KNbSe$_{2}$ (P6$_{3}$/mmc), -3% biaxial strain in the (0001) plane, other dimensions held by PBEsol → E$_{strain}$ 22.35 meV/atom, mean biaxial stress (tension positive) -5.420 GPa
RbFe2F7 (Cmmm) by PBE+U → ΔH$_{f}$ -2.72 eV atom⁻¹
HfZr2SnO8 (C222) by PBE → V/N 14.6 Å^3/atom
ordered Sb$_{2}$Te$_{0.75}$Se$_{2.25}$ (Pm) by PBE+D3(BJ) → calculated electronic band gap 0.51 eV
Sc2AlInN4 (Pmm2), -2.4% biaxial strain in the (001) plane by PBEsol → lattice parameter along the a axis 3.063 Å, lattice parameter b 4.365 Å, c-axis lattice parameter 6.313 Å, density 5.662 g/cc, ⟨d$_{NN}$⟩ 2.143 Å, shortest center-to-vertex distance in the N coordination polyhedron 2.100 Å
IrSbSe (Pca2$_{1}$) by PBEsol (remark: without LO-TO splitting) → highest optical phonon frequency at Γ 238 cm-1
lithium indium oxide (R$\bar{3}$m) by PBE → calculated smallest direct gap 2.388 eV
SC16 aluminum arsenide by GFN1-xTB (tight binding) → B$_{0}$ 67 GPa [experimental value: AlAs (zincblende, F-43m): bulk modulus = 77 GPa]